DFT results

Task: estimate the RPBE//rev-vdW-DF2 result for the reaction NH₂* → NH* + H* on Rh(211) precovered with 9.4 NH per nm² (1.07 nm² cell).
Answer: transition-state energy relative to the adsorbed reactant 1.76 eV, reverse activation energy relative to the separately adsorbed products 0.81 eV and ΔE_TS relative to the clean surface (gas-phase reference for both) 1.36 eV

Q: What does r2SCAN+rVV10//rev-vdW-DF2 give for H₂O(ad) → OH(ad) + H(ad) on Cp/Ir(211) (Cp precoverage 1.6 × 10¹⁴ cm⁻²) (1.82 nm² cell) (remark: the same calculation in rev-vdW-DF2 missed its lab check on clean surfaces' barriers)?
A: The transition-state energy relative to the adsorbed reactant is 0.61 eV and the reverse activation energy relative to the separately adsorbed products is 1.42 eV.

Q: What does RPBE//rev-vdW-DF2 give for the reaction Hf(NH3)Cp2Cl2* → HfCp2Cl2* + NH3* on Hf/N-terminated HfN(100) (remark: only an estimate, as no saddle converged; the top lies below the separated reactants or products)?
A: The transition-state energy relative to the adsorbed reactant is -0.31 eV.

Q: What does RPBE//rev-vdW-DF2 give for the reaction AlH(CH3)2* → AlH(CH3)* + CH3* on Al-terminated RuAl(100) precovered with 1.9 dmbd per nm² (1.61 nm² cell, dmbd: 2,3-dimethylbutadiene)?
A: The transition-state energy relative to the adsorbed reactant is 0.89 eV and the E_TS relative to the gas-phase reactant is 0.19 eV.

Task: estimate the r2SCAN+rVV10//rev-vdW-DF2 result for the Co(CH₂CHCH₂)(CO)₃* → Co(CH₂CHCH₂)(CO)₂* + CO* step on Si-terminated CoSi₂(111) already holding 2.7 N(CH₃)₂* per nm² (1.49 nm² cell) (remark: the same calculation in rev-vdW-DF2 missed its lab check on clean surfaces' barriers; the path may rise further; only an estimate, as no saddle converged).
Answer: transition-state energy relative to the adsorbed reactant 0.34 eV

Q: What does optB88-vdW//rev-vdW-DF2 give for the reaction MoOCl4* → MoCl4* + O* on Mo/Si-terminated tetragonal MoSi2(110) (remark: the same calculation in rev-vdW-DF2 missed its lab check; it probably has a faster way to split)?
A: The transition-state energy relative to the adsorbed reactant is 0.70 eV and the E_TS relative to the gas-phase reactant is -4.23 eV.

Q: What does RPBE//rev-vdW-DF2 give for the reaction HCOOH* → CHOH* + O* on Ru(0001) precovered with 3.1 Me-amd per nm² (1.59 nm² cell, Me-amd: N,N'-dimethylacetamidinate) (remark: the reactant is unbound in this method, so this means little)?
A: The transition-state energy relative to the adsorbed reactant is 1.34 eV.

Q: What does optB88-vdW//rev-vdW-DF2 give for bond cleavage in Hf(CH₃O)(CH₃)* to yield Hf(CH₃O)* and CH₃* on the Si-terminated HfSi(210) slab (bulk cell with b < c < a) (remark: the same calculation in rev-vdW-DF2 missed its lab check)?
A: The transition-state energy relative to the adsorbed reactant is 1.46 eV.

Q: What does optB88-vdW//rev-vdW-DF2 give for surface reaction Zr(CH₃O)(CH₃)* → Zr(CH₃)* + CH₃O* over Al-terminated D0_23-ZrAl₃(110) (remark: the same calculation in rev-vdW-DF2 missed its lab check)?
A: The transition-state energy relative to the adsorbed reactant is 1.16 eV.

Task: estimate the RPBE//rev-vdW-DF2 result for the dissociation of adsorbed Ta(CH₃)₃Cl₂ into adsorbed Ta(CH₃)₂Cl₂ and CH₃ on the Al-terminated Al₃Ta(110) surface precovered with 17.2 aluminum atoms per nm² (1.4 nm² cell) (remark: DFT didn't follow the whole path; the reactant is unbound in this method, so this means little).
Answer: transition-state energy relative to the adsorbed reactant 1.16 eV

Task: estimate the rev-vdW-DF2 result for *MoO₂I₂ → *MoO₂I + *I on Mo(110) predosed with aluminum to 14.3 atoms nm⁻² (1.12 nm² cell) (remark: this method missed its lab check on clean surfaces' barriers; it may split as it lands).
Answer: transition-state energy relative to the adsorbed reactant 0.39 eV

Q: What does RPBE//rev-vdW-DF2 give for the SiHCl₃* → SiHCl₂* + Cl* step on RhSi(011) with Si termination, MnP prototype, axes b < a < c, and 20.2 Rh per nm² preadsorbed (1.58 nm² cell) (remark: an adsorbed state may be short-lived; it may split as it lands; the saddle is mainly another motion than the bond's breaking; the reactant is unbound in this method, so this means little)?
A: The transition-state energy relative to the adsorbed reactant is 0.34 eV.

Q: What does rev-vdW-DF2 give for the reaction SiH3N(CH3)2* → N(CH3)2* + SiH3* on Si-terminated PtSi(011) (axes b < a < c) precovered with 3.8 N(CH3)2 per nm² (1.58 nm² cell) (remark: this method missed its lab check on clean surfaces' barriers)?
A: The transition-state energy relative to the adsorbed reactant is 0.49 eV.

Q: What does r2SCAN+rVV10//rev-vdW-DF2 give for the CH₃C* → CH₂C* + H* step on the (001) face of Al/Cu-terminated η2-CuAl, indexed with b < c < a (remark: the same calculation in rev-vdW-DF2 missed its lab check)?
A: The transition-state energy relative to the adsorbed reactant is 1.32 eV.

Task: estimate the rev-vdW-DF2 result for the transfer of CH₃CH(CH₃)NCHCHNC(CH₃)CH₃ from adsorbed Ni(CH₃CH(CH₃)NCHCHNC(CH₃)CH₃) onto the Al-terminated Ni₂Al₃(101̄1) surface leaving Ni as an adatom (remark: this method missed its lab check).
Answer: transition-state energy relative to the adsorbed reactant 0.51 eV

Q: What does RPBE//rev-vdW-DF2 give for the reaction Ti(cyclo[CCHCHCHCH])(N(CH3)2)3* → Ti(N(CH3)2)3* + cyclo[CCHCHCHCH]* on Si/Ti-terminated C54-TiSi2(131) (axes a < b < c) (remark: an adsorbate's ring lies on the surface, and has nearly left its metal; the barrier may be too low, as DFT didn't follow the whole path)?
A: The transition-state energy relative to the adsorbed reactant is 0.55 eV.

Q: What does optB88-vdW//rev-vdW-DF2 give for the reaction cyclo[CCH(O)CHCHCH]* → cyclo[CCHCHCHCH]* + O* on Cu(111) (remark: the same calculation in rev-vdW-DF2 missed its lab check)?
A: The transition-state energy relative to the adsorbed reactant is 0.66 eV.

Task: estimate the optB88-vdW//rev-vdW-DF2 result for the surface reaction Zn(acac)(ads) → Zn(ads) + acac(ads) on Pt(111) (acac: acetylacetonate) (remark: the same calculation in rev-vdW-DF2 missed its lab check).
Answer: transition-state energy relative to the adsorbed reactant 1.06 eV

Q: What does RPBE//rev-vdW-DF2 give for the reaction Al(Me-amd)(CH3)* → Al(Me-amd)* + CH3* on Al/Cu-terminated θ-CuAl2(101) (Me-amd: N,N'-dimethylacetamidinate)?
A: The transition-state energy relative to the adsorbed reactant is 0.41 eV.

Q: What does rev-vdW-DF2 give for CHCCHCC(a) → CHCC(a) + CHC(a) at the Al-terminated NiAl(100) surface (remark: this method missed its lab check; the barrier may be too low, as DFT didn't follow the whole path)?
A: The transition-state energy relative to the adsorbed reactant is 1.41 eV.

Q: What does RPBE//rev-vdW-DF2 give for the elementary step MoI₄* → MoI₃* + I* on Mo₃Si(110) (Si termination) with CH₃ pre-adsorbed at 7.4 per nm² (1.35 nm² cell) (remark: the layer has a lower arrangement that the search missed; the layer rearranges into a higher form than its reference, and a lower one may exist; only an estimate, as no saddle converged; the reactant is unbound in this method, so this means little)?
A: The transition-state energy relative to the adsorbed reactant is 1.74 eV.

Q: What does rev-vdW-DF2 give for the dissociation of adsorbed CH₃C into adsorbed CH₃ and adsorbed carbon on the Ni/Si-terminated NiSi(010) surface (axis setting b < a < c) (remark: this method missed its lab check; the barrier may be too low, as DFT didn't follow the whole path)?
A: The transition-state energy relative to the adsorbed reactant is 1.34 eV.

Q: What does RPBE//rev-vdW-DF2 give for the reaction AlI3* → AlI2* + I* on Al/Sc-terminated Al3Sc(111) precovered with 2.5 (MeCp) per nm² (2.03 nm² cell) (remark: the surface itself rearranges; it may split as it lands; may include a further rebuilding of the surface; the reactant is unbound in this method, so this means little)?
A: The transition-state energy relative to the adsorbed reactant is 0.05 eV.